Simulation summary

We ran hybrid DFT (HSE06) on the N_O-Sc_Hf complex in ferroelectric orthorhombic hafnia (charge +3, spin 1/2, on the O site with 3 Hf at a mean 2.10 Å, about C1 symmetry, nucleus: O with 1 N at 1.35 Å, 1 Sc at 2.27 Å and 2 Hf at 2.30 to 2.43 Å, 1.35 Å from the atom with the most spin) (remark: the electron may be partly the host's own) and found that its smallest-magnitude principal value of the ¹⁷O hyperfine tensor is 6.99 MHz, its ¹⁷O A-tensor eigenvalue of intermediate magnitude is 9.15 MHz, its oxygen-17 hyperfine interaction tensor eigenvalue farthest from zero is -72.0 MHz and its core-polarization contribution to the ¹⁷O isotropic hyperfine coupling constant is 19.8 MHz.
We ran LAK on r²SCAN geometries on an O atom (bonded to 2 In and 1 Ga; 3.93 Å from the defect) at interstitial H (charge +1; as a hydroxyl; nearest metals Ga at 2.4 Å, In at 2.6 Å, Ga at 3.1 Å, Ga at 3.2 Å and In at 3.2 Å) in amorphous indium gallium oxide with an atomic In:Ga ratio of 1:2 (remark: such values missed their lab check; a learned potential made the glass; includes a lasting rearrangement of the glass) and found that its electric quadrupole coupling constant C_Q of the O-17 nucleus is 6.30 MHz.
We ran PW6B95-D3(BJ)//ωB97X-D3(BJ) on the gas-phase reaction of IrCl(CO)3 with CH4 giving the oxidative-addition product IrH(CH3)Cl(CO)3 (remark: the same calculation in ωB97M-V missed its lab check on transition metals' reaction enthalpies) and found that its enthalpy of reaction at 298 K is 62.0 kJ mol⁻¹.
We ran DFT (r2SCAN) on an O vacancy near the interface of HfO2/SiO2 on Si(001) (model 2) (a-SiO2, 1.0 Å from interface 3, the 2nd SiO2/HfO2 interface, site with 2 Si neighbours) (remark: one site in one model; one charge is only metastable; not converged with the cell's size; the same calculation in HSE06 missed its lab check) and found that its +2/+1 CTL with respect to the VBM of Si is -0.05 eV and its +2/0 CTL with respect to the VBM of Si is -0.46 eV.